Relaxed structures from a DFT study of C on O's site next to Zr on Hf's site in HfO2 (Pca21); on the O site with 4 Hf at a mean 2.18 Å

They can include metastable forms, forms that only their symmetry keeps from distorting, and reference structures, such as a clean host or a free molecule. Many lattices were held, and may come from another functional. Learned potentials proposed many of the starting structures, and made any amorphous part.

A supercell with the defect (1 C, 47 Hf, 95 O and 1 Zr atoms, charge -1, net moment 1 μB), relaxed in HSE06:
144
Lattice="-5.2461 -10.0602 5.0588 -5.2461 5.0301 -10.1176 5.2461 -5.0301 -10.1176" pbc="T T T"
Hf -0.204 -1.178 -17.708
O -1.481 0.16 -16.45
O -1.419 -4.866 -16.441
O -0.746 -2.217 -15.891
Hf -2.45 -6.215 -15.154
Hf 0.183 -3.859 -15.166
Hf -2.461 -1.183 -15.168
O -3.835 -5.202 -13.914
O -1.214 -4.84 -13.908
O -3.846 -0.187 -13.911
O -1.23 0.175 -13.915
O -4.524 -7.854 -13.4
O -1.904 -7.187 -13.351
O -4.541 -2.853 -13.364
O -1.924 -2.165 -13.35
O 0.69 -2.879 -13.34
Hf -0.17 -1.168 -12.654
Hf -2.804 -8.893 -12.575
Hf -5.415 -6.198 -12.65
Hf -0.174 -6.209 -12.637
Hf -2.797 -3.852 -12.64
Hf 2.446 -3.858 -12.646
Hf -2.792 1.171 -12.647
C -3.992 -10.335 -11.378
O -1.3 -9.83 -11.388
O -4.039 -5.189 -11.386
O 1.218 -5.215 -11.377
O -1.402 -4.825 -11.381
O 3.841 -4.841 -11.392
O -4.021 -0.187 -11.382
O -1.4 0.196 -11.386
O -3.331 -7.799 -10.854
O -5.968 -7.183 -10.866
O -0.688 -7.176 -10.807
O -3.324 -2.854 -10.825
O 1.922 -2.866 -10.822
O -5.944 -2.161 -10.834
O -0.699 -2.159 -10.824
O -3.323 2.171 -10.83
Zr -5.081 -8.886 -10.156
Hf -2.404 -11.234 -10.142
Hf 0.191 -8.885 -10.117
Hf -2.44 -6.174 -10.103
Hf 2.791 -6.198 -10.115
Hf -5.075 -3.85 -10.11
Hf 0.173 -3.851 -10.115
Hf -2.444 -1.165 -10.112
Hf -5.064 1.176 -10.103
O -1.216 -9.873 -8.857
O -3.839 -5.21 -8.851
O 1.396 -5.224 -8.851
O -6.458 -4.849 -8.857
O 4.009 -4.823 -8.865
O -6.459 0.179 -8.855
O -1.211 0.189 -8.855
O -3.844 -10.277 -8.85
O -1.213 -4.825 -8.842
O -3.834 -0.191 -8.85
O -1.913 -12.234 -8.257
O -4.528 -7.889 -8.282
O 0.685 -7.905 -8.288
O -7.159 -7.205 -8.316
O -1.925 -7.191 -8.297
O 3.277 -7.223 -8.331
O -4.544 -2.862 -8.295
O 0.699 -2.858 -8.305
O -7.162 -2.18 -8.311
O -1.923 -2.164 -8.299
O -4.542 2.151 -8.291
Hf -0.18 -11.238 -7.578
Hf -2.803 -8.895 -7.598
Hf 2.443 -8.897 -7.576
Hf -5.418 -6.212 -7.581
Hf -0.179 -6.209 -7.582
Hf -8.043 -3.86 -7.585
Hf -2.799 -3.852 -7.575
Hf 2.437 -3.857 -7.588
Hf -5.425 -1.175 -7.58
Hf -0.176 -1.171 -7.586
Hf -2.801 1.18 -7.562
O 1.206 -10.255 -6.319
O -4.029 -10.25 -6.326
O -1.409 -9.868 -6.325
O -9.275 -5.22 -6.319
O -4.036 -5.221 -6.322
O 1.185 -5.213 -6.32
O -6.657 -4.846 -6.326
O -1.421 -4.844 -6.319
O -4.035 -0.216 -6.324
O -1.395 0.175 -6.331
O -0.701 -12.223 -5.76
O -3.324 -7.898 -5.772
O 1.899 -7.895 -5.777
O -5.951 -7.199 -5.771
O -0.71 -7.198 -5.767
O -8.571 -2.86 -5.791
O -3.326 -2.868 -5.762
O 1.91 -2.856 -5.773
O -5.953 -2.181 -5.772
O -0.71 -2.174 -5.779
O -3.273 2.067 -5.692
Hf -2.448 -11.236 -5.056
Hf -5.07 -8.888 -5.057
Hf 0.17 -8.888 -5.057
Hf -2.451 -6.21 -5.056
Hf 0.168 -3.855 -5.053
Hf -2.451 -1.17 -5.054
Hf 0.179 -13.912 -5.044
Hf -7.696 -6.199 -5.039
Hf -5.079 -3.861 -5.05
O -3.838 -10.25 -3.798
O -1.217 -9.869 -3.794
O -9.094 -5.215 -3.788
O -3.835 -5.221 -3.796
O -6.458 -4.857 -3.802
O -1.216 -4.843 -3.795
O -3.841 -0.213 -3.785
O -1.213 0.184 -3.801
O -4.53 -7.89 -3.251
O -1.925 -12.222 -3.242
O -7.155 -7.206 -3.238
O -1.915 -7.195 -3.239
O -4.54 -2.872 -3.237
O 0.706 -2.86 -3.239
O -1.911 -2.171 -3.245
Hf -2.795 -8.886 -2.527
Hf -5.402 -6.193 -2.534
Hf -0.168 -6.197 -2.524
Hf -2.789 -3.86 -2.527
Hf -0.173 -1.171 -2.519
O -4.027 -10.251 -1.268
O -1.409 -9.856 -1.265
O -3.986 -5.236 -1.267
O -1.389 -4.831 -1.265
O -3.317 -7.901 -0.71
O -5.926 -7.208 -0.739
O -3.325 -2.86 -0.729
O -0.699 -2.164 -0.706
Hf -2.448 -11.23 -0.003
Hf -5.067 -8.892 0.003
Hf -2.442 -6.202 0
O -3.838 -10.253 1.265
O -3.836 -5.223 1.262
O -4.541 -7.894 1.808
